the reaction Rh(CH2CHCH2)3* + O* → Rh(CH2CHCH2)2* + CH2CH(CH2)O* on Rh(100) / rev-vdW-DF2 (remark: this method missed its lab check; a bond is so stretched that an adsorbate may be little more than its pieces; the barrier may be far too high, as the path may not begin at the reactant's lowest pose; the path may not begin at the reactant's pose; DFT didn't follow the whole path) / E$_{TS}$ − E$_{IS}$, with the reactants adsorbed separately as the initial state 1.12 eV
RuAl (Pm-3m), Bi migration by the vacancy mechanism, on Al's site, paired with a vacancy of Al / r²SCAN (remark: a structure wasn't relaxed in its final electronic state) / QTAIM (Bader) net atomic charge of Bi at the saddle point 0.36 e / magnetic moment of Bi at the transition state 0 μB / transition-state relaxation volume 11.5 Å3 / shortest Bi–Ru separation in the transition-state geometry 2.63 Å / shortest Bi–Al separation in the transition-state geometry 3.05 Å
hexagonal 4H-SiC(0001) with one OH per top-layer Si, ordered monolayer of the silanetriol C11H26O3Si (O-H* + R-Si(OH)3 → O-Si(OH)2R* + H2O, R = undecyl), molecular coverage 4.07 nm⁻², 1 per periodic cell / rev-vdW-DF2 (remark: this kind of calculation missed its lab check; on the hexagonally stacked one of this polytype's two terraces; such tilts were far too large; the silanes aren't cross-linked) / cant angle of the chains from the surface normal 43 °
single-layer WSe$_{2}$, etch step O3(g) → O (on 1 Se) + O2 (near the surface, with no covalent bond to it) (O3 breaking its O-O bond), 1.51 nm² slab cell / r²SCAN+rVV10 / zero-point correction to the activation barrier from the adsorbed state -0.05 eV / ΔZPE‡ (separated reactants → TS) -0.01 eV / zero-point correction to the adsorption energy before reaction 0.04 eV
cubic yttria (#206), copper-for-yttrium substitution, Y site with 6 O ligands, mean bond length 2.28 Å, net spin moment 1 μB when the charge is -1 and 0 μB when it is -2 / HISS (remark: it has rearranged away from the named sites) / configuration coordinate displacement ΔQ for the -1/-2 transition 4.63 amu^½ Å / largest atomic displacement between the -1 and -2 charge states 0.51 Å
HCOOH* → COOH* + H* on Ru(10$\bar{1}$5) precovered with 1.2 dmpd nm⁻², 1.69 nm² cell, dmpd: 2,4-dimethylpentadienyl / RPBE//rev-vdW-DF2 (remark: not checked against measurements) / ΔE$_{rxn}$ (species adsorbed separately) -0.59 eV
bare α-quartz SiO2(0001), closed by siloxane bridges, reaction SiH2(NEt2)2 → SiH2(NEt2)* + NEt2* (dissociative adsorption), 1.44 nm² cell / rev-vdW-DF2//r²SCAN+rVV10 (remark: not checked against measurements; another bond may react more easily; may be largely strain) / reaction energy relative to the separated reactants 2.97 eV
monoclinic HfO2 (P21/c), Nb on Hf's site next to Sn on Hf's site, charge 0, spin 1/2, about C1 symmetry, nucleus: Sn with 7 O at 2.03 to 2.36 Å, part of the defect, 3.4 Å from the atom with the most spin / PBEsol on HSE06 geometries (remark: the isotropic part lacks core polarization) / isotropic component of the tin-119 hyperfine tensor -3448 MHz / ¹¹⁹Sn dipolar hyperfine coupling T (A∥ = a$_{iso}$ + 2T) -10.4 MHz